Simulation summary

According to HISS, a V_O–2H complex near the a-Al2O3/bixbyite In2O3(001) interface (in bixbyite In2O3, 4.7 Å from interface 1) (remark: one site in one model; shallow levels aren't counted; the passivant doesn't stay bonded at the defect) has an energetically favored charge state for a Fermi energy at the top of the bixbyite In2O3 valence band of 4 e and a lowest-energy charge state when the Fermi level lies at the conduction band edge of bixbyite In2O3 of 2 e.